First-principles data

- ordered Sn<sub>0.125</sub>Si<sub>0.875</sub> (Cm, No. 8), +4.5% axial strain along [100] at fixed cross-section: PBEsol total energy per atom referenced to zero strain 20.92 meV per atom, longitudinal stress in uniaxial tension (+) or compression (−) 6.688 GPa
- InGa2Al2As5 (Imm2): HSE06@PBE calculated bandgap energy 1.1 eV
- ThPdSn (F-43m, No. 216): MACE-MPA-0 (machine-learned potential) (remark: without LO-TO splitting) highest Γ-point phonon frequency 129 cm-1
- ordered InSe<sub>0.25</sub>S<sub>0.75</sub> (P1, No. 1), +1.5% biaxial strain parallel to (001), zero out-of-plane strain: r²SCAN+D4 electron effective mass m* 0.30 m₀
- ZrTiSi4 (F222): PBE volume per atom 15 Å³ per atom
- Hf<sub>3</sub>NbO<sub>8</sub> (P-4m2, No. 115): PBE density of electronic states g(E) within roughly 0.4 eV on either side of the Fermi level 0.260 states/eV per atom
- KBaZrNbO<sub>6</sub> (F-43m, No. 216), biaxially strained by -0.8% in the (001) plane: PBEsol volume per atom 14 Å³ per atom
- ordered Ba<sub>0.5</sub>Sr<sub>0.5</sub>RuO<sub>3</sub> (P4/mmm, No. 123): LDA (remark: doubtful: it includes the strain energy of another functional's geometry) E<sub>form</sub> -2.2 eV per atom
- matlockite-type BaFCl (P4/nmm), at 1.5 GPa: r²SCAN+D4 electron effective mass m* 0.54 m₀
- FeCo<sub>4</sub> (I4/mmm, No. 139), -1% [100] uniaxial strain: PBEsol magnetic moment per atom 1.8 μB per atom [experiment: unstrained Fe0.2Co0.8 (alloy): saturation moment per atom = 1.95 μB]
- BiP<sub>2</sub> (P2<sub>1</sub>/m, No. 11): LDA E<sub>form</sub> 0.2 eV per atom
- Zn2SeTe (P3m1): PBEsol E<sub>form</sub> -0.5 eV per atom
- VHfS<sub>2</sub>Se<sub>2</sub>, sheet, +1% uniaxial strain along the shortest lattice vector: PBE density of electronic states g(E) within roughly 0.2 eV on either side of the Fermi level 0.403 states/eV per atom, spin polarization ratio near the Fermi energy 79.56 %, maximum spin magnetic moment on a single atom 1.420 μ_B
- HfZrMoN<sub>3</sub> (P3m1, No. 156): LDA (remark: doubtful: it includes the strain energy of another functional's geometry) E<sub>form</sub> -1.6 eV per atom
- Ti<sub>3</sub>SiO<sub>8</sub> (Cmmm, No. 65): RPBE volume per atom 10 Å³ per atom
- 18R-ZnS: PBE+D3(BJ) (remark: doubtful: it includes the strain energy of another functional's geometry) E<sub>form</sub> -0.9 eV per atom [experiment: ZnS (phase not stated): formation enthalpy = -202.9 kJ/mol (298 K)]
- ReMoTe<sub>4</sub> (P-6m2, No. 187): LDA E<sub>form</sub> -0.1 eV per atom
- Zr2NbN3 (P-3m1): PBE density of electronic states g(E) within roughly 0.2 eV on either side of the Fermi level 0.370 states/eV per atom
- PbHfO<sub>3</sub> (P4mm, No. 99): PBE0 (remark: doubtful: it includes the strain energy of another functional's geometry) energy relative to the Pm-3m phase -36.71 meV per atom
- Ta<sub>5</sub>Al<sub>2</sub>C<sub>3</sub> (R-3m, No. 166), at 4 gigapascals: SevenNet-l3i5 (machine-learned potential) volume per atom 14 Å³ per atom
- GeO (P4/nmm, No. 129): optB88-vdW volume per atom 15 Å³ per atom
- ZrSn<sub>3</sub>Te<sub>8</sub> (R-3m, No. 166): AM05 calculated bandgap energy 0.0 eV
- Cu2SeSO8 (Amm2), -2% biaxial strain in the (001) plane: PBE magnetic moment per atom 0.2 μB per atom
- GdAgSi<sub>2</sub> (C2/m, No. 12): PBE+U maximum spin magnetic moment on a single atom 6.930 μ_B